{"compound": "the reaction MoOCl* → MoO* + Cl* on Mo(111)", "method": "RPBE//rev-vdW-DF2", "activation barrier from the adsorbed reactant [eV]": 0.30}
{"compound": "gaseous FeCl2", "system": "name: iron dichloride", "method": "ωB97M-V//ωB97X-D3(BJ)", "Fe 3d share of the orbital emptied by vertical ionization [%]": 100, "root-mean-square radius of the orbital emptied by vertical ionization [Å]": 0.7}
{"compound": "amorphous InGaZnO4", "system": "O atom (neighbours Ga at 1.83 Å (which has 4 O), Ga at 1.87 Å (4 O), In at 2.17 Å (6 O)), defect-free, quenched sample 7", "method": "r2SCAN ΔSCF", "remark": "not checked against measurements; a learned potential made the glass", "core-level O 1s binding-energy shift (relative to its element's mean in the defect-free film) [eV]": 0.04}
{"compound": "isolated neutral Be–Fe diatomic system", "system": "lowest electronic state found, head-on collision, by centre-of-mass energy", "method": "scalar-relativistic CCSD(T)", "remark": "not checked against measurements", "distance of closest approach (at 1 eV) [Å]": 1.682, "distance of closest approach (at 10 eV) [Å]": 1.127, "distance of closest approach (at 30 eV) [Å]": 0.881, "distance of closest approach (at 100 eV) [Å]": 0.657, "distance of closest approach (at 300 eV) [Å]": 0.4619, "distance of closest approach (at 1000 eV) [Å]": 0.2884}
{"compound": "interstitial hydrogen close to the interface of a HfO₂/SiO₂ bilayer on (001)-oriented Si₀.₅Ge₀.₅ biaxially strained to the Si lattice constant", "system": "6.7 Å into the Si0.5Ge0.5 from interface 1, the upper (001) face of Si0.5Ge0.5 against SiO2, bonded to 1 Ge + 1 Si at charge +1, bonded to 1 Si at charge -1", "method": "HISS", "remark": "one site in one model; a metastable level in HSE06; includes a wider rearrangement of the stack; its depth differs with its charge; the same calculation in HSE06 missed its lab check", "transition level above valence band of Si0.5Ge0.5 (+1/0) [eV]": 0.76}
{"compound": "amorphous In-Ga mixed oxide with a molar In-to-Ga ratio of 1:1", "system": "O atom (neighbours In at 2.19 Å (which has 4 O), In at 2.20 Å (5 O), In at 2.21 Å (6 O), In at 2.24 Å (5 O); 2.76 Å from the defect) at an O vacancy (charge 0; the missing O was bonded to 2 In and 1 Ga; nearest metals Ga at 1.7 Å, In at 1.9 Å, In at 2.0 Å, Ga at 3.7 Å and In at 3.7 Å), 1 eV broadening, energy scale calibrated to ZnO's measured peak", "method": "r2SCAN with half a core hole", "remark": "such values missed their lab check; a learned potential made the glass; the structure isn't a minimum in HSE06", "onset of the O K-edge absorption (where the cross-section reaches 0.25 Mb) [eV]": 530.78, "centroid of the O K-edge absorption (over 528 to 548 eV) [eV]": 538.17, "peak energy of the O K-edge absorption (1st of 3 peaks) [eV]": 532.3, "peak energy of the O K-edge absorption (2nd of 3 peaks) [eV]": 535.5, "peak energy of the O K-edge absorption (3rd of 3 peaks) [eV]": 539.5}
{"compound": "β-Si₃N₄(0001) surface terminated with 6.0 OH nm⁻² and 6.0 NH nm⁻²", "system": "MoO2Cl2 adsorbed on a full inhibitor layer of bis(dimethylamino)dimethylsilane (bound by SiMe2(NMe2)2 + H* → SiC4H12N* + C2H7N; 2.0 per nm²), less one molecule per cell,, 1.50 nm² cell", "method": "transition-state theory on r2SCAN+rVV10", "remark": "not checked against measurements; the slab has a lower form; with estimated vibrations", "Arrhenius activation energy of molecular desorption (400 °C) [eV]": 0.92, "log10 of the prefactor of molecular desorption in s⁻¹ (400 °C)": 17.1, "log10 of the rate constant of molecular desorption in s⁻¹ (250 °C)": 8.2, "log10 of the rate constant of molecular desorption in s⁻¹ (400 °C)": 10.2, "log10 of the rate constant of molecular desorption in s⁻¹ (550 °C)": 11.4}
{"compound": "CsCl-type RuAl Σ3 (112)[1-10] symmetric tilt boundary with Mn replacing Al", "system": "4.59 solute atoms per nm²", "method": "DFT (r2SCAN)", "shortest Mn-Ru distance [Å]": 2.56, "shortest Mn-Al distance [Å]": 2.97, "Bader charge of the Mn solute [e]": 0.69, "expansion normal to the boundary, relative to the clean one [Å]": 0.03, "magnetic moment of the Mn solute [μB]": 3.24}
{"compound": "CuAl", "space_group": "C2/m, No. 12", "system": "vacancy-mediated Cu self-diffusion jump, 2.54 Å jump with fractional vector 0.11, 0, -0.23, from the 2a Cu site to the 4i Cu site whose nearest neighbor is Al at 2.49 Å, cell with β = 125°", "method": "LAK + a wind-force scattering model", "remark": "the same calculation in r2SCAN missed its lab check", "electron-wind coefficient K, the wind's effective charge times the resistivity (negative if pushed along the electron flow) (current along the jump) [μΩ cm]": -106}
{"compound": "reaction Rh(acac)(CO)2* → Rh(CH3C(O)CHC(CH2)O)(CO)2* + H* on Si-terminated MnP-type RhSi(011) (axes b < a < c)", "system": "acac: acetylacetonate", "method": "optB88-vdW//rev-vdW-DF2", "remark": "the same calculation in rev-vdW-DF2 missed its lab check", "activation barrier from the adsorbed reactant [eV]": 0.33, "energy of the transition state relative to the gas-phase reactant [eV]": -2.60}
{"compound": "sphalerite (ZnS)", "system": "diffusion of the Cl_{S}-V_{S} complex, path: the lowest for long-range travel, charge +1", "method": "hybrid DFT (HSE06)", "remark": "a rival form or path lies close; not checked against measurements", "lowest principal value of the saddle's elastic dipole less the ground state's orientation average (positive if it expands the crystal) [eV]": 8.3, "middle principal value of the saddle's elastic dipole less the ground state's orientation average (positive if it expands the crystal) [eV]": 13.0, "highest principal value of the saddle's elastic dipole less the ground state's orientation average (positive if it expands the crystal) [eV]": 21.1}
{"compound": "amorphous SiO₂ with 4.1 OH per 100 Å² of surface", "system": "reaction O-H* + MoO2Cl2 → O-MoO2Cl* + HCl at a full inhibitor layer of acetic acid (bound by AcOH + OH* → C2H3O2* + H2O; 3.4 per nm²), less one molecule per cell,, 1.45 nm² cell", "method": "ωB97M-V//r2SCAN+rVV10", "remark": "not checked against measurements; one patch of a glass that a learned potential made; the separated products may be too high; the slab has a lower form", "reaction energy (from the separated reactants to the separated products) [eV]": -0.02}
{"compound": "m-HfO₂", "system": "Liᵢ, charge 0, spin 1/2, about C1 symmetry, nucleus: Hf with 7 O at 2.07 to 2.25 Å, 3.22 Å from the atom with the most spin", "method": "PBEsol on HSE06 geometries", "remark": "hardly checked against measurements for such a metal; this charge is never the stable one; the orbital term is left out, and may be large; the isotropic part lacks core polarization", "isotropic ¹⁷⁷Hf hyperfine coupling a [MHz]": -10.1, "axial ¹⁷⁷Hf hyperfine coupling b (A∥ = a + 2b) [MHz]": 5.34}
{"compound": "Na and Al co-doped wurtzite ZnO (4.17% and 4.17% of cation sites, respectively)", "system": "stress-free, one quasi-random Zn44Na2Al2O48 cell", "method": "DFT (r2SCAN)", "remark": "not checked against measurements", "electromechanical coupling kt² [%]": 7.9}
{"compound": "ZrGa2-type Al₂Ti", "system": "r2SCAN structure, axes a < c < b", "method": "r2SCAN + Boltzmann transport with a constant mean free path", "remark": "this method missed its lab check; the bands' parts of the mean Hall coefficient nearly cancel, so unequal scattering could change even its sign", "apparent carrier density from the size of the mean Hall coefficient at 295 K [×10²² cm⁻³]": 27.4, "Hall mobility at 295 K per nm of mean free path [cm²/(V s)]": 0.121}
{"compound": "V_Mo–Vac_S defect complex in free-standing monolayer 2H-MoS₂", "method": "hybrid DFT (HSE06)", "remark": "such sites, shapes and spins missed their lab check", "distance from the V atom to its nearest neighbour, S (charge -1) [Å]": 2.29, "Bader charge of the V atom (charge -1) [e]": 1.39, "distance from the V atom to its nearest neighbour, S (charge -2) [Å]": 2.31, "Bader charge of the V atom (charge -2) [e]": 1.39}
{"compound": "gas-phase dissociation GaMe2(NEt2)⁺ → GaMe(NEt2) + CH3⁺", "method": "ωB97M-V//ωB97X-D3(BJ)", "remark": "not checked against measurements", "dissociation energy at 0 K [eV]": 5.77}
{"compound": "water-induced Si–C bond rupture in a low-κ organosilicate modeled as a Si(OH)₃-CH₃ cluster in aqueous solution", "system": "3 further explicit waters, in pure water, associative path", "method": "r2SCAN-D4/SMD//B3LYP-D4", "remark": "this method missed its lab check; in ωB97M-V/SMD it lies below a neighboring minimum, so is no barrier from that side", "Gibbs energy of the first transition state relative to the separated reactants (Si-O forms and 2 H transfers, 25 °C) [kJ/mol]": 93.8}
{"compound": "gaseous InCl2(AsH3)", "system": "name: (arsine)dichloroindium", "method": "ωB97X-D3(BJ)", "Hirshfeld charge on the In atom [e]": 0.36, "Hirshfeld charge on each Cl atom [e]": -0.31, "Hirshfeld charge on the arsine ligand [e]": 0.26, "Hirshfeld spin population on the In atom": 0.69, "Hirshfeld spin population on each Cl atom": 0.12, "Hirshfeld spin population on the arsine ligand": 0.07}
{"compound": "face-centered cubic Au", "system": "vacancy-mediated vanadium diffusion on the gold sublattice, path: the lowest for long-range travel", "method": "DFT-PBEsol", "remark": "this method missed its lab check", "lowest principal value of the saddle's elastic dipole less the ground state's orientation average (positive if it expands the crystal) [eV]": 1.5, "middle principal value of the saddle's elastic dipole less the ground state's orientation average (positive if it expands the crystal) [eV]": 1.9, "highest principal value of the saddle's elastic dipole less the ground state's orientation average (positive if it expands the crystal) [eV]": 7.6}
{"compound": "C–H bond scission in CH* to give C* and H* on Rh(111) at a precoverage of 4.0 C/nm²", "system": "1.01 nm² cell", "method": "rev-vdW-DF2", "remark": "not checked against measurements", "reaction energy (each species adsorbed separately) [eV]": 0.73}
{"compound": "CH₃NH(ads) → CH₃(ads) + NH(ads) on mixed-terminated (Al/Ni) NiAl(110)", "method": "optB88-vdW//rev-vdW-DF2", "remark": "the same calculation in rev-vdW-DF2 missed its lab check", "activation barrier from the adsorbed reactant [eV]": 1.65}
{"compound": "gas-phase oxidative addition Ir(MeCp) + H2O → IrH(MeCp)(OH)", "method": "PW6B95-D3(BJ)//ωB97X-D3(BJ)", "remark": "the same calculation in ωB97M-V missed its lab check on activation energies; strong spin-orbit coupling is left out", "activation enthalpy at 298 K (from separated reactants, triplet path) [kJ/mol]": -32.1}
{"compound": "wurtzite ZnO:Al with 8.33% cation-site substitution and 4.17% of cation sites vacant for charge compensation", "system": "stress-free, one quasi-random Zn42Al4O48 cell, single domain", "method": "r2SCAN+rVV10", "remark": "not checked against measurements", "elastic constant C11 [GPa]": 195, "elastic constant C12 [GPa]": 117, "elastic constant C13 [GPa]": 103, "elastic constant C33 [GPa]": 199, "elastic constant C44 [GPa]": 37}
{"compound": "gas-phase ion-pair formation e⁻ + AlMeBr2 → AlMeBr⁺ + Br⁻ + e⁻", "method": "B2GP-PLYP-D3(BJ)//ωB97X-D3(BJ)", "remark": "not checked against measurements", "thermochemical threshold energy at 0 K [eV]": 7.91}
{"compound": "BN", "space_group": "F-43m, No. 216", "system": "Oᵢ, neutral", "method": "PBEsol (partly with r2SCAN force constants) + T-matrix and Boltzmann transport", "remark": "the same calculation in r2SCAN missed its lab check; from a small supercell, whose images affect the defect strongly", "lattice thermal conductivity at 300 K (1e17 defects/cm³) [W/(m K)]": 867, "lattice thermal conductivity at 300 K (1e18 defects/cm³) [W/(m K)]": 852, "lattice thermal conductivity at 300 K (1e19 defects/cm³) [W/(m K)]": 741, "lattice thermal conductivity at 300 K (1e20 defects/cm³) [W/(m K)]": 423, "lattice thermal conductivity at 300 K (1e21 defects/cm³) [W/(m K)]": 160}
{"compound": "gas-phase dissociation FeCp(CO)⁺ → FeCp + CO⁺", "method": "ωB97M-V//ωB97X-D3(BJ)", "remark": "not checked against measurements; a ground state's spin is unsure", "dissociation energy at 0 K [eV]": 8.96}
{"compound": "gaseous Ru(Me-amd)(CO)2⁺", "system": "singlet, cation of: dicarbonyl(N,N'-dimethylacetamidinato)ruthenium", "method": "PBE0-D3(BJ)//ωB97X-D3(BJ)", "remark": "a ground state's spin is unsure", "electronic energy of the triplet relative to the singlet [eV]": -0.02}
{"compound": "N substituting for O together with added F near the amorphous SiO₂/amorphous InGaZnO₄ interface (structural model 2)", "system": "3.5 Å into the amorphous InGaZnO4 from interface 1", "method": "HISS", "remark": "one site in one model; the glass itself may hold the carrier; includes a wider rearrangement of the stack; the same calculation in HSE06 missed its lab check", "transition level above valence band of amorphous InGaZnO4 (+1/-2) [eV]": 2.76}
{"compound": "otherwise H-covered 4H-SiC(11-20)", "system": "reaction PH2* → PH* + H* (decomposition of an adsorbed fragment; the group's H moves to a surface C atom that is bonded to its site) at two bonded surface atoms (Si-PH2 and bare C), 1.07 nm² cell", "method": "ωB97M-V//r2SCAN+rVV10 with a CCSD(T) cluster correction", "remark": "not checked against measurements", "reaction energy [eV]": -0.95}
{"compound": "gas-phase dissociative electron attachment e⁻ + Ta(OMe)2 → Ta(OMe) + OCH3⁻", "method": "B2GP-PLYP-D3(BJ)//ωB97X-D3(BJ)", "remark": "not checked against measurements; a ground state's spin is unsure; spin-contaminated", "thermochemical threshold energy at 0 K [eV]": 4.17}
{"compound": "H-covered Si₀.₅Ge₀.₅(100) surface (2×1, 1 H on each dimer atom)", "system": "etch step (*GeH)(*Si)2SiH + H2O(g) → (*GeH)(*Si)SiH(OH) + *SiH (H2O breaking the Si-Si back bond), at the Si that starts bonded to H at 1.49, Si at 2.35, Si at 2.36 and Ge at 2.46 Å, whose 2.36 Å bond breaks, 1.22 nm² cell", "method": "HSE06-D3(BJ)//r2SCAN+rVV10 with a ωB97M-V cluster correction", "remark": "not checked against measurements; one random arrangement of the alloy", "adsorption energy before reaction (negative if bound) [eV]": -0.24, "reaction energy (from the separated reactants to the product) [eV]": -0.22}